First-principles data

crystal  symmetry  system  method  remark  result
CdZnTe2  Pmm2, no. 25  (001) in-plane biaxial strain of -1%  hybrid DFT (HSE06)  without LO-TO splitting  highest phonon wavenumber at q = 0 (without LO–TO splitting) 192 cm-1
RbTlCuAuI4  C2, no. 5  uniaxial strain ε = +1% along [100]  DFT-PBEsol  -  volume 37 A^3/atom